Q: What does rev-vdW-DF2 give for Nb in place of one Ir atom in the top plane of the Ir(100) surface (remark: the real surface reconstructs, unlike this one)?
A: The height of Nb above the clean surface's top atoms is 0.14 Å, the displacement of Nb from the lattice site is 0.14 Å, the distance from Nb to the nearest Ir is 2.71 Å, the Bader charge of Nb is 1.33 e and the largest displacement of a host atom is 0.06 Å.

Q: What does rev-vdW-DF2 give for Nb_Co in CoSi(100) (Co/Si-terminated, site depth 0.1 Å)?
A: The height of Nb above the clean surface's top atoms is 0.51 Å, the displacement of Nb from the lattice site is 0.57 Å, the distance from Nb to the nearest Si is 2.49 Å, the distance from Nb to the nearest Co is 2.89 Å, the Bader charge of Nb is 0.71 e and the largest displacement of a host atom is 0.16 Å.

Task: estimate the rev-vdW-DF2 result for Nb_Ti defect at a depth of 4.5 Å in Si-terminated C49-TiSi$_{2}$(021) (axis setting a < c < b) (remark: the real surface would probably be partly covered by its own adatoms).
Answer: height of Nb above the clean surface's top atoms -4.45 Å, displacement of Nb from the lattice site 0.02 Å, distance from Nb to the nearest Si 2.61 Å, Bader charge of Nb 0.78 e and largest displacement of a host atom 0.04 Å

Q: What does rev-vdW-DF2 give for a substitutional Nb impurity at a lattice site 4.6 Å beneath the (100) surface of Mo?
A: The height of Nb above the clean surface's top atoms is -4.59 Å, the displacement of Nb from the lattice site is 0.01 Å, the distance from Nb to the nearest Mo is 2.73 Å, the Bader charge of Nb is 0.56 e and the largest displacement of a host atom is 0.02 Å.

Q: What does rev-vdW-DF2 give for Nb at one Ti site 4.2 Å deep in the TiN(100) slab (remark: run without spin, though it may be magnetic)?
A: The height of Nb above the clean surface's top atoms is -4.22 Å, the displacement of Nb from the lattice site is 0.02 Å, the distance from Nb to the nearest N is 2.16 Å, the distance from Nb to the nearest Ti is 2.94 Å, the Bader charge of Nb is 1.76 e and the largest displacement of a host atom is 0.07 Å.